Simulation summary

Calculations on NdLiOS [P4/nmm] with MACE-MPA-0 (machine-learned potential) yield a polycrystalline shear modulus in the Voigt-Reuss-Hill approximation of 43.14 GPa, a Hill Young's modulus EH of 109.0 GPa, an elastic stiffness coefficient c11 of 165.8 GPa, an elastic stiffness coefficient c12 of 40.28 GPa, an elastic stiffness coefficient c13 of 44.88 GPa and an elastic stiffness coefficient c33 of 108.7 GPa.